Task: estimate the r²SCAN+U result for alpha-MnMoO4 (C2/m).
Answer: oxygen evolution overpotential η 0.87 V, reaction Gibbs energy ΔG of the OH-to-O step 2.10 eV and ΔG_OH* 1.38 eV

Q: What does r²SCAN+U give for monoclinic sodium nickel dioxide?
A: The oxygen evolution overpotential η is 0.89 V, the reaction Gibbs energy ΔG of the OH-to-O step is 2.12 eV and the ΔG_OH* is 1.72 eV.

Q: What does r²SCAN give for GdO₆OsSr₂ (#12) (face: (1 0 0))?
A: The oxygen evolution overpotential η is 1.46 V, the reaction Gibbs energy ΔG of the OH-to-O step is 0.37 eV and the ΔG_OH* is -0.06 eV.

Task: estimate the r²SCAN+U with 2.6 eV on Cr result for CrMoO₇V (#2) (u: Cr 2.6).
Answer: oxygen evolution overpotential η 0.44 V, reaction Gibbs energy ΔG of the OH-to-O step 1.52 eV and ΔG_OH* 1.67 eV

Q: What does r²SCAN+U give for LiCoPO4 (Pnma) (face: (0 1 0))?
A: The oxygen evolution overpotential η is 0.90 V, the reaction Gibbs energy ΔG of the OH-to-O step is 2.13 eV and the ΔG_OH* is 1.49 eV.

Q: What does r²SCAN+U give for BaCu₂O₈V₂ (#122) (face: (1 0 0))?
A: The oxygen evolution overpotential η is 1.41 V, the reaction Gibbs energy ΔG of the OH-to-O step is 0.99 eV and the ΔG_OH* is -1.09 eV.

Q: What does r²SCAN+U with 3 eV on V give for O₉Sr₂V₃ (#9) (u: V 3)?
A: The oxygen evolution overpotential η is 1.12 V, the reaction Gibbs energy ΔG of the OH-to-O step is 1.26 eV and the ΔG_OH* is 0.56 eV.

Task: estimate the r²SCAN+U result for alpha-iron(II) orthosilicate.
Answer: oxygen evolution overpotential η 0.66 V, reaction Gibbs energy ΔG of the OH-to-O step 1.45 eV, ΔG_OH* -0.05 eV and absolute difference between 1.6 eV and the free energy change of the OH-to-O step 0.15 eV